Calculated properties

YNi4In in F-43m, (110) surface, terminated by a half-occupied layer of Ni over YNi2In by r²SCAN => directionally averaged tensile surface stress 1.9 N/m
Zr3Cu4Si6 in I4/mmm, (107) surface, ending in Cu over ZrSi by r²SCAN => directionally averaged tensile surface stress 0.5 N/m
MoN2 in P-6m2, (0001) surface, ending in N over Mo by r²SCAN => directionally averaged tensile surface stress -4.2 N/m
ReOF4 in C2/c, (001) surface, terminated by F (out of ReF2) over O, F, Re, 2 F, F, F, ReF (out of ReF2), F, O, O, F, ReF2, O, F, F, Re, F, 2 F, 2 F, F, Re, F, F, O, ReF2 and F by r²SCAN+rVV10 => directionally averaged tensile surface stress 0.1 N/m
Ge2SbTe4 in C2/m, (20-1) surface, terminated by Te over Ge by r²SCAN+rVV10 => directionally averaged tensile surface stress 0.2 N/m
BaAl2Se4 in P4/nbm, (110) surface, terminated by a half-occupied layer of Ba over Se by r²SCAN+rVV10 => directionally averaged tensile surface stress -0.1 N/m
Zr3ON in R-3, (10-11) surface, terminated by Zr over O by r²SCAN => directionally averaged tensile surface stress 0.9 N/m
Zr2Co3Ir in R-3m, (01-12) surface, terminated by a half-occupied layer of Co over Zr by r²SCAN => directionally averaged tensile surface stress 2.1 N/m
Ag2PdP2O7 in C2/c, (110) surface, terminated by O (out of 3 O) over O, AgP, O, 2 O (out of 3 O) and P by r²SCAN => directionally averaged tensile surface stress 1.0 N/m
Zr8O3N in C2/m, (001) surface, ending in half a plane of O over 2 Zr by r²SCAN => directionally averaged tensile surface stress 0.3 N/m
V2CrGe in P42/mmc, (001) surface, ending in half a plane of Cr over V2Ge by r²SCAN => directionally averaged tensile surface stress 1.1 N/m
NiPdAs in P-62m, (10-10) surface, terminated by Pd over As by r²SCAN => directionally averaged tensile surface stress 1.8 N/m